Simulation summary

the gas-phase ion-pair formation e⁻ + SiH3(NMe2) → SiH2(NMe2)⁺ + H⁻ + e⁻ was studied in ωB97M-V//ωB97X-D3(BJ) (remark: not checked against measurements), where its thermochemical onset at 0 K equals 9.22 eV. An N atom (in C12H31N4W; bonded to C and W; one of 2 alike) of reacted W(NtBu)2(NMe2)2 (turned into C12H31N4W (with H from the slab, on O)) on amorphous Al2O3 with 7.2 OH per nm² (coverage 0.45 per nm²) was studied in r2SCAN on r2SCAN+rVV10 geometries (remark: one small patch, and a learned potential made the glass; the surface is metastable, as it has a lower form; other products may be lower), where its ground-state q_Bader(N) equals -1.20 e, its final-state Bader charge of N, including the core-hole charge equals -1.10 e and its increase in the adsorbate's Bader electron population with the core hole (an overestimate of the charge transfer) equals 0.14.